When NiInSn in #216 is calculated with PET-OMat-S (machine-learned potential), the average volume per atom is 20.2 Å³/atom.
We ran r2SCAN on Ge2Zn2STe3 in #123 and found that its E_form is -0.15 eV per atom.
We ran HSE06 on Ru5Al6 in #71 and found that its average volume per atom is 14.1 Å³/atom.
When Ba2Pt6Si in #12 (constrained to the Ca2Pt6Si lattice) is calculated with HISS, the electronic density of states near the Fermi level (within about 0.2 eV) is 0.197 states/eV per atom.
We ran PBEsol on Zn2GeVP4 in #82 and found that its E_form is -0.12 eV per atom.
When Ag7Al in #225 is calculated with PET-OMAD-S (machine-learned potential), the E_form is -0.04 eV per atom.
When TaPtSe4 in #10 is calculated with r2SCAN+D3(BJ), the E_form is -0.56 eV per atom.
When Ni7Sn in #187 (ε_biax = -3.6% in the (0001) plane) is calculated with r2SCAN, the net magnetic moment μ is 0.40 μB per atom.
When Au3Bi in I4/mmm is calculated with MS2, the electronic density of states near the Fermi level (within about 0.2 eV) is 0.427 states/eV per atom and the Fermi velocity averaged over the Fermi surface is 7.036 10⁵ m/s.
We ran r2SCAN on CdAl4Sb4O in R3m (remark: doubtful: the gap is so narrow that the bands may be inverted) and found that its mh* (harmonic average over directions) is 0.194 mₑ.
When fergusonite LuNbO4 (ε_biax = +4.5% in the (001) plane) is calculated with optB86b-vdW, the energy relative to the unstrained structure is 16.55 meV/atom and the ⟨σ∥⟩ (tension positive) is 2.125 GPa.
When Na6H4ClF in C2/m is calculated with PBEsol, the static εr is 10.2.
We ran PBEsol on CaMg2Hg3O6 in #12 (remark: doubtful) and found that its me* is 0.51 mₑ.
We ran LAK on TaRuNiSi3 in #160 and found that its electronic density of states near the Fermi level (within about 0.2 eV) is 0.343 states/eV per atom.
When Ru2CoPt4Cu in #123 is calculated with PBEsol, the average volume per atom is 13.7 Å³/atom.
We ran SevenNet-0 (machine-learned potential) on SrZrN2 in #166 and found that its E_form is -1.33 eV per atom.
When Pb2TiO4 in #139 (under an applied pressure of 6 GPa) is calculated with HSE06, the change in cell volume is -3.863 %.
When L21 AuAgZn2 is calculated with v2-sregTM, the computed E_gap is 0.00 eV.
We ran PET-MAD-S 1.6 (machine-learned potential) on NbAsO5 in #129 and found that its average volume per atom is 13.0 Å³/atom.
We ran PBEsol+DMFT on MoAu3Te4 in #215 and found that its largest screened d-shell local moment in the paramagnetic phase is 0.613 μB, its maximum instantaneous local moment of a d shell is 1.925 μB and its effective mass enhancement is 1.208.
We ran r2SCAN on YZnAl in #44 and found that its average volume per atom is 20.4 Å³/atom.
We ran EAM (force field) on Mg5Zr4 in #139 (ε_biax = +2% in the (110) plane) and found that its energy relative to the unstrained structure is 3.939 meV/atom and its ⟨σ∥⟩ (tension positive) is 1.303 GPa.
We ran LDA on Al4SnC2Se in #187 (constrained to the Sc4SnC2Se lattice) and found that its electronic density of states near the Fermi level (within about 0.2 eV) is 0.197 states/eV per atom.
When Mn2NiSn3 in #65 is calculated with PBEsol+SOC, the electronic density of states near the Fermi level (within about 0.2 eV) is 0.903 states/eV per atom, the largest atomic spin magnetic moment is 2.677 μB and the maximum absolute local orbital moment is 0.044 μB.
When Sc4SbTe3 in #25 is calculated with PBEsol, the average volume per atom is 24.8 Å³/atom.
When CdSn2As2 in #166 is calculated with revTPSS, the electronic density of states near the Fermi level (within about 0.2 eV) is 0.289 states/eV per atom.
When CsSbTe2 in #160 is calculated with PET-OMat-S (machine-learned potential), the second-order elastic constant C44 is 13.67 GPa, the Poisson's ratio (Voigt–Reuss–Hill average) is 0.286, the polycrystalline longitudinal sound velocity is 2.675 km/s, the vt (polycrystal) is 1.465 km/s and the θD from the mean sound velocity is 141.4 K.
When WSbS5 in #15 is calculated with r2SCAN, the electronic density of states near the Fermi level (within about 0.4 eV) is 0.364 states/eV per atom.
We ran PET-OMat-S (machine-learned potential) on Y2BiSe in #227 and found that its G_Hill is 32.04 GPa, its Hill-averaged Young's modulus is 82.34 GPa, its second-order elastic constant C11 is 150.0 GPa, its second-order elastic constant C12 is 20.71 GPa, its second-order elastic constant C44 is 19.19 GPa and its Poisson's ratio (Voigt–Reuss–Hill average) is 0.285.
When Cu4Si in #87 is calculated with OFR2, the electronic density of states near the Fermi level (within about 0.2 eV) is 0.258 states/eV per atom.
When MgMn3Hg2Te6 in C2 is calculated with HSE06, the computed E_gap is 1.32 eV.
When HfSi2O6 in C222 is calculated with MACE-MPA-0 (machine-learned potential), the average volume per atom is 17.1 Å³/atom.